Calculated properties

Calculations on hexagonal cadmium selenide (at 2 GPa) with GGA-PBEsol yield a lowest optical phonon at the zone centre (negative if imaginary) of 24.72 cm⁻¹, a mean lattice thermal conductivity at 300 K of 5.268 W/(m K), a lattice thermal conductivity across the c axis at 300 K of 4.944 W/(m K), a lattice thermal conductivity along the c axis at 300 K of 5.916 W/(m K) and a mean lattice thermal conductivity at 300 K with a single isotope of each element of 5.390 W/(m K). In experiments on CdSe (P63mc) at ambient pressure, the thermal conductivity is 0.063 W/(cm K) (300 K). In experiments on CdSe (hexagonal, point group 6mm, P63mc) at ambient pressure, the thermal conductivity is 6.2 W/(m K) (single crystal, in the basal plane, 293 K) and the thermal conductivity is 6.9 W/(m K) (single crystal, along c, 293 K).
With GGA-PBEsol, we obtain for GaAlBAs3 [P3m1] (+2% biaxial strain in the (11-20) plane) a lowest optical phonon at the zone centre (negative if imaginary) of 61.15 cm⁻¹.